When the (2$\bar{1}$$\bar{1}$3) facet of barium cadmium hafnium oxide (BaCdHf$_{7}$O$_{16}$) (space group R3, No. 146) is calculated with DFT-r2SCAN, the surface energy σ is 1.0 J m⁻².
We ran DFT-PBEsol on silver hafnium nitride (AgHf$_{23}$N$_{12}$) (space group Pmm2, No. 25) and found that its density is 13.38 g cm⁻³, its ΔE vs. competing phases is 102 meV atom⁻¹ and its D(E$_{F}$) is 0.41 per eV per atom.
When strontium europium oxide (Sr$_{3}$EuO$_{4}$) (space group Cmmm, No. 65) is calculated with r²SCAN+rVV10, the maximum magnetic moment on an individual atom is 6.65 Bohr magnetons, the saturation magnetic polarisation J$_{s}$ is 0.61 T, the absolute value of the spin polarization at E$_{F}$ is 87 % and the E(lowest non-FM order) − E(FM) is 4 meV per magnetic atom.
We ran DFT-r2SCAN on an intermetallic NaAl$_{12}$(321) slab (space group I4/mmm, No. 139) and found that its surface energy σ is 0.9 J m⁻².
When half-Heusler MgNiSb is calculated with r²SCAN+rVV10, the density is 6.26 g cm⁻³, the ΔE vs. competing phases is -49 meV atom⁻¹, the atomisation energy per atom is 3.61 eV/atom and the D(E$_{F}$) is 0.47 per eV per atom.
When La6Mg23Sb (space group Fm-3m) is calculated with DFT-r2SCAN, the average energy of a set of vacancies is 1.37 eV.
When Na$_{2}$Se$_{2}$O$_{7}$ (space group P$\bar{1}$, No. 2) is calculated with DFT-HSE06, the theoretical energy band gap is 5.2 eV.
When the (010) facet of barium neodymium nickel oxide (BaNd$_{2}$NiO$_{5}$) (space group Immm, No. 71) is calculated with DFT-r2SCAN (remark: 4f levels left out), the ionization potential is 4.9 eV.
When radium strontium zirconium oxide (RaSr$_{3}$Zr$_{4}$O$_{12}$) (space group I4mm, No. 107) is calculated with DFT-HSE06, the bandgap calculated with spin–orbit coupling (SOC) is 4.79 eV.
When LaFe4Al8 (space group I4/mmm) is calculated with DFT-r2SCAN, the density is 4.83 g cm⁻³, the ΔE vs. competing phases is -10 meV atom⁻¹, the atomisation energy per atom is 4.28 eV/atom and the D(E$_{F}$) is 0.49 per eV per atom.
When an intermetallic BaZnBi$_{2}$(101) slab (space group I4/mmm, No. 139) is calculated with DFT-PBEsol, the work function φ is 3.7 eV.
When sodium calcium chloride (NaCa$_{2}$Cl$_{5}$) (space group Cmcm, No. 63) is calculated with DFT-HSE06, the theoretical energy band gap is 6.6 eV.